{"compound": "Eu2PBr (11-20) surface", "space_group": "R-3m", "system": "8.4 Å thick", "method": "hybrid DFT (HSE06)", "magnetic moment [μB/atom]": 3.50}